DFT results

At the r2SCAN+rVV10 level, Be2MnP2 (P-3m1, trigonal) shows a crystal density of 3.24 g/cc, an energy relative to the most stable decomposition products of 14 meV/atom, a cohesive energy per atom of 4.07 eV atom⁻¹ and a density of states at the Fermi energy of 0.03 per eV per atom. According to HSE06, Cs2PdSbP (P21/m) has a calculated Eg^dir of 1.62 eV.